Computed values

| Crystal | System | Theory | Remark | In 3d core-level binding energy shift relative to the In average in the defect-free film [eV] |
|---|---|---|---|---|
| InGaZnO4 (amorphous, quench rate = 270 K/ps) | In atom (with a share of the trapped electrons; neighbours O at 2.05, 2.21, 2.23, 2.26 and 2.39 Å; nearest metal In at 2.83 Å; 3.67 Å from the defect) at interstitial H (charge -1; as a hydroxyl; nearest metals Ga at 2.5 Å, In at 2.7 Å, Zn at 3.0 Å, In at 3.4 Å and In at 3.5 Å) | HSE06 ΔSCF on r2SCAN geometries | not checked against measurements; a learned potential made the glass; it may ionize in a larger cell; metals trap two of the electrons, and in HSE06 such forms are almost never as stable as charge +1; without the cell's charged background, about 0.2 eV higher per unit of positive charge | -0.69 |